DFT results

rev-vdW-DF2 run on Cu(hfac)(cod) adsorbed on Al-terminated θ-CuAl2(001), cod: 1,5-cyclooctadiene, hfac: hexafluoroacetylacetonate (remark: a bond is so stretched that an adsorbate may be little more than its pieces; some starts fell apart, so it may be short-lived) finished: shortest bond from adsorbate Cu to surface Al = 2.45 Å, shortest bond from adsorbate O to surface Al = 1.82 Å, shortest bond from adsorbate C to surface Al = 2.11 Å, longest Cu-C bond length within the adsorbate = 2.28 Å, longest C-C bond length within the adsorbate = 1.55 Å, longest O-C bond length within the adsorbate = 1.50 Å